DFT results

When CH₃CH₂C* → CH₃CHC* + H* on the Si-terminated Mo₅Si₃(110) surface is calculated with harmonic transition-state theory on optB88-vdW//rev-vdW-DF2 (remark: the same calculation in rev-vdW-DF2 missed its lab check on barriers), the log10(k_1/s⁻¹), forward step, T = 200 °C is 7.7, the log10(k_1/s⁻¹), forward step, T = 300 °C is 8.5, the log10(k_1/s⁻¹), forward step, T = 400 °C is 9.1 and the log10(k_rev/s⁻¹) at 300 °C, per site at unit coverages is 7.8. When an ordered monolayer of the amine C4H11N (R-NH2 → RNH2*, R = butyl) on adsorbate-free β-phase Mo₂N(001) (coverage 3.69 molecules nm⁻², 2 per surface cell) is calculated with r²SCAN+rVV10 on rev-vdW-DF2 geometries (remark: not checked against measurements; r2SCAN+rVV10's magnetism here may be an artefact), the work function of the bare surface is 3.80 eV. We ran B3LYP-D4/C-PCM on the second transition state for Ta–O bond cleavage in TaO(OH)₂-OTaO(OH)₂ (Ta₂O₅ cluster model) by HF in aqueous solution (3 further explicit waters, etchant at 1 mol/L, a path on which the metal first binds the new group; at this point: H transfer) and found that its d(Ta–O) for the bond to the leaving group is 1.937 Å and its imaginary frequency magnitude is 1231 cm^-1. We ran HSE06 on a Si dangling bond (backed by two Si and one O) with Sb in place of the Si near the interface of SiO2 on Si0.75Ge0.25(001) strained to Si (in the Si₀.₇₅Ge₀.₂₅, 0.8 Å away from interface 2) (remark: one site in one model) and found that its M_tot (spin) for charge state 0 is 0.00 Bohr magnetons, its nearest-neighbour distance of the Sb atom (Sb–O), q = 0 is 1.982 Å and its net atomic charge on the Sb atom from IAO population analysis, charge state 0 is 0.61 e.